First-principles data

Task: estimate the r²SCAN+rVV10 result for Bi2Sb4STe8 in No. 8.
Answer: enthalpy of formation -0.19 eV per atom